First-principles data

tetragonal MoTi in I4/mmm, #139, at the lattice parameters of TiNb by HISS → theoretical band gap 0.00 eV
tetragonal Cd₂KCsAs₂ in P4mm, #99, at the lattice parameters of RbKCd₂As₂ by HSE06 → theoretical band gap 0.99 eV
triclinic HgAgLiSiSe₃Te in P1, #1 by HSE06 → theoretical band gap 1.33 eV
monoclinic BiLaCs₂S₄ in P2/m, #10 by PBEsol → theoretical band gap 1.87 eV
cubic cobalt distannide in Fm3̄m, #225 by r²SCAN-L → theoretical band gap 0.00 eV
NiAs-type MgTe in P63/mmc, +3% biaxial strain in the (11-20) plane by TASK → theoretical band gap 2.64 eV; vs experiment: unstrained MgTe (phase not stated): band gap 3.6 eV
monoclinic CdLi₂SiSe₃Te in Cm, #8 by MS1 → theoretical band gap 1.94 eV
rhombohedral Al₃InBP₅ in R3m, #160 by r2SCAN → theoretical band gap 0.51 eV
elpasolite-type AlNaCs₂F₆, +2% (001) biaxial strain by PBEsol → theoretical band gap 6.86 eV
tetragonal AlInMgTe₄ in I4̄, #82, uniaxial strain ∥ [100]: -1% by r2SCAN → theoretical band gap 1.79 eV
hexagonal CoMn₅ in P6̄2m, #189 by HSE06 → theoretical band gap 0.00 eV
cubic NiRhZr₆ in Pm3̄, #200 by HSE06 → theoretical band gap 0.00 eV